First-principles data

Q: What does r2SCAN+SOC give for electrons in AgP3S6 (space group P2/c)?
A: The maximum PF/τ at room temperature is 12 ×10¹⁰ W/(m K² s), the maximum PF/τ at 600 K is 26 ×10¹⁰ W/(m K² s) and the maximum PF/τ at 900 K is 33 ×10¹⁰ W/(m K² s).

Q: What does r2SCAN give for omega-Zr (T = 300 K)?
A: The cubic anharmonic force as a percentage of the harmonic force at classical thermal displacements is 13, the % of heat-carrying phonon scattering from 4ph processes is 8 and the percentage contribution of tunneling to thermal conductivity is 1.

Task: estimate the r2SCAN result for CoAl6Ge2 (space group P-62m).
Answer: free-carrier plasma frequency 5.0 eV, vF,rms 0.93 ×10⁶ m/s, electron–phonon coupling-weighted log-average phonon energy ħω_log 17 meV, ħω̄_2 23 meV, λ⟨ω²⟩ 170 meV² and phonon energy at which the cumulative electron-phonon coupling λ(ω) reaches half its total 17 meV

Q: What does r2SCAN+SOC give for electrons in the conduction band of monoclinic ErNbO₄?
A: The maximum PF/τ at room temperature is 18 ×10¹⁰ W/(m K² s), the maximum PF/τ at 600 K is 36 ×10¹⁰ W/(m K² s) and the maximum PF/τ at 900 K is 41 ×10¹⁰ W/(m K² s).

Task: estimate the r2SCAN result for melilite-type Be₂Ho₂O₇Si (remark: signs depend on the cell's orientation).
Answer: piezoelectric coefficient e14 0.56 C m⁻² and piezoelectric coefficient e36 0.38 C m⁻²

Q: What does r2SCAN give for B2 InY (space group Pm3̄m, #221)?
A: The (1/ρ)(dρ/dT) at room temperature is 0.34 % per K, the ρ(77 K) is 5.9 μΩ-cm, the resistivity of a 8 nm nanowire along the most favorable of the three axes at room temperature is 53 μΩ-cm, the current-weighted MFP at room temperature is 8.7 nm, the Drude scattering time τ at room temperature is 12 fs and the κel at room temperature from the Wiedemann–Franz relation is 26 W/(m K).

Task: estimate the r2SCAN result for Al₂MgO₄ (space group Cmcm, #63) (T = 300 K).
Answer: κ_lat 15 W/(m K), isotope-pure lattice thermal conductivity (LTC) 15 W/(m K), lattice thermal conductivity at a crystallite size of 100 nm 11 W/(m K), thermal diffusivity due to phonons 4.6 mm²/s, constant-volume volumetric heat capacity ρc_v 3.27 MJ/(m³ K) and anharmonic phonon linewidth as a percentage of phonon frequency (weighted by heat capacity) 1.6
In experiments on Al2MgO4 (spinel, Fd-3m), the thermal conductivity is 0.15 W/(cm K) (single crystal, 298 K).

Q: What does PBEsol+SOC give for Ga₆LaPt (space group P4/mmm, #123)?
A: The vF,rms is 0.66 ×10⁶ m/s, the electron–phonon coupling-weighted log-average phonon energy ħω_log is 11 meV, the ħω̄_2 is 15 meV, the λ⟨ω²⟩ is 100 meV², the phonon energy at which the cumulative electron-phonon coupling λ(ω) reaches half its total is 11 meV and the maximum phonon energy is 34 meV.

Q: What does HSE06 give for Mg₂Mn₂O₉Ta₂ (space group P3̄c1, #165)?
A: The electronic part of the relative permittivity (εel) is 3.93, the real part of the refractive index is 1.98, the Δn is 0.011, the normal-incidence reflectivity from ε∞ is 0.109 and the electronic polarizability is 20.0 Å³ per formula unit.

Q: What does r2SCAN give for Se₂SrTe (space group Pmn2₁, #31)?
A: The NLO coefficient d_powder is 142 pm/V, the d_max for E(2ω) ∥ E(ω) is 233 pm/V and the Miller's ratio is 0.207 pm/V.

Q: What does r2SCAN give for Au₂BaGeS₄ (space group I222, #23)?
A: The refractive index for light polarized along the a axis is 2.642, the refractive index for light polarized along the b axis is 2.461 and the refractive index for polarisation parallel to the c-axis is 2.391.

Q: What does r2SCAN give for Ba3B2N4 (space group P212121)?
A: The average on-site IFC (Ba) is 87 N/m, the average on-site IFC (B) is 579 N/m and the average on-site IFC (N) is 314 N/m.